## a-SiO2 (4.1 OH/nm²), band of the Si-O stretch of O bonded to Hf and Si (mixed with the motion of the slab's own bonds; Hf-O stretch of O bonded to Hf and Si; one mode per cell) at the reacting site after the step O-H* + HfCl4 → O-HfCl3* + HCl, simulation cell of 1.5 nm²
DFT-PBEsol results
remark: such values missed their lab check in r2SCAN+rVV10; one small patch, and a learned potential made the glass; the product may have lower forms
vibrational frequency in the harmonic approximation: 1058 cm-1

## otherwise H-covered Si(001)-2×1, band of the antisymmetric deformation of GeH3 bonded to Ge (2 modes per cell) at the reacting site after the step GeH4(g) → GeH3* + H* (at the two atoms of one dimer (bare Ge and bare Ge)), 2.4 nm² cell
DFT-PBEsol results
remark: the product may have lower forms
intensity-weighted band centre (harmonic): 841 cm-1